First-principles data

compound & case & method & remark & IR band intensity per simulation cell (electric field along the surface normal) [km/mol] \\
\hline
amorphous SiO2 with 4.1 OH per nm² & band of the Si-O stretch of O bonded to Ru and Si (mixed with the Si-O stretch of OH bonded to Si; the lower in wavenumber of 2 such; one mode per cell) at the reacting site after the step O-H* + O-Ru(C5H5)* → (O)2Ru* + CpH (earlier: RuCp2 binds at O-H and loses Cp as CpH), 1.5 nm² cell & rev-vdW-DF2 & not checked against measurements; one small patch, and a learned potential made the glass; the product may have lower forms & 29 \\